crystal  space group  functional  result
Nd2NiB10  Pbam  r²SCAN  5d orbital population per Nd atom (occupied states) 1.8; mean energy of the filled neodymium 5d states measured from the Fermi level -4.12 eV; 3d orbital population per Ni atom (occupied states) 8.6; mean energy of the filled nickel 3d states measured from the Fermi level -2.95 eV; 2p orbital population per B atom (occupied states) 2.5; mean energy of the filled boron 2p states measured from the Fermi level -4.97 eV
ScNiCuSi2  I-4m2  r²SCAN  mean net atomic charge of Sc from Bader analysis 1.61 e; mean net atomic charge of Ni from Bader analysis -0.54 e; mean net atomic charge of Cu from Bader analysis -0.35 e; mean net atomic charge of Si from Bader analysis -0.36 e
LaZn2  Fd-3m  r²SCAN  g(E<sub>F</sub>) 0.41 per eV per atom
At<sub>2</sub>ClZr  Cmcm, no. 63  r²SCAN+rVV10  Im ε<sub>inter</sub> at ħω = 0.5 eV 1.9; Im ε<sub>inter</sub> at ħω = 0.75 eV 1.5; Im ε<sub>inter</sub> at ħω = 1 eV 0.61; Im ε<sub>inter</sub> at ħω = 1.25 eV 0.35; Im ε<sub>inter</sub> at ħω = 1.5 eV 0.24; Im ε<sub>inter</sub> at ħω = 2 eV 0.41
C20H19F  P-1  r²SCAN+rVV10  minimum C–H interatomic distance 1.08 angstrom; distance between nearest carbon atoms 1.34 angstrom; minimum C–F interatomic distance 1.36 angstrom
Bi<sub>2</sub>Hf<sub>6</sub>Rh  P-62m, no. 189  r²SCAN  free-carrier plasma energy without interband screening 3.43 eV; lowest bare plasma energy over all polarisations 1.83 eV; lowest plasmon energy 16.80 eV; solar absorptance α<sub>s</sub> (opaque) 45 %; daylight transmittance of a 10 nm film 23 %; hyperbolic spectral bandwidth Δ(ħω) 0.00 eV
BaIrRuSi<sub>2</sub>  I-4m2, no. 119  r²SCAN  g(E<sub>F</sub>) 0.33 per eV per atom
C<sub>10</sub>H<sub>10</sub>N<sub>4</sub>OS  P-1, no. 2  r²SCAN+rVV10  ratio of bulk to shear moduli (K/G) 2.56; speed of longitudinal sound waves 4.02 km/s; transverse acoustic velocity 2.04 km/s; average sound velocity 2.28 km/s; T<sub>Debye</sub> 318 K; minimum lattice thermal conductivity 0.99 W m-1 K-1